We ran r2SCAN+U on LiCrMo₂O₈ [P2] and found that its enthalpy of formation is -2.03 eV per atom.
We ran DFT (r2SCAN) on BaMgSi [P6₃/mmc] and found that its enthalpy of formation is -0.38 eV per atom.
When TmMg₃ [Pm-3m] is calculated with DFT (PBE), the enthalpy of formation is -0.03 eV per atom.
We ran DFT (r2SCAN) on MnGe [P63/mmc] and found that its enthalpy of formation is -0.12 eV per atom.
We ran DFT (r2SCAN) on Ru8B7P [Amm2] and found that its enthalpy of formation is -0.36 eV per atom.
When orthorhombic CsAgCl₂ is calculated with hybrid DFT (HSE06), the enthalpy of formation is -1.37 eV per atom.
We ran r2SCAN+rVV10 on NbI4 [Cc] and found that its enthalpy of formation is -0.53 eV per atom. In the lab, NbI4 (Cmc21) shows a formation enthalpy of -260 kJ/mol.
When Mg₂RhH₅ [I4mm] is calculated with DFT (r2SCAN), the enthalpy of formation is -0.37 eV per atom.
When EuB₂C₂ [I4/mcm] is calculated with DFT (PBE), the enthalpy of formation is -0.38 eV per atom.
We ran DFT (PBE) on Ba₂TmNbO₆ [I4/m] and found that its enthalpy of formation is -3.13 eV per atom.
We ran DFT (PBE) on TiCuAs₂ [P4/nmm] and found that its enthalpy of formation is -0.41 eV per atom.
When Ba₂CuWO₆ [I4/mmm] is calculated with r2SCAN+rVV10, the enthalpy of formation is -2.57 eV per atom.